Compound & System & Functional & Remark & Free energy of TS1 (forming Ge-F, breaking Ge-Ge) relative to isolated reactants at 25 °C [kJ/mol] \\
\hline
Ge-Ge bond cleavage in Ge(GeH₃)₃-GeH₃ (a cluster model of germanium) by HF₂⁻ in aqueous solution & microsolvated by 3 additional H2O, c(etchant) = 1 mol/L, direct path without an adduct & LC-ωPBE-D3(BJ)/SMD//B3LYP-D4 & this method missed its lab check; no saddle was found, so a constrained structure stands in for it & 190.0 \\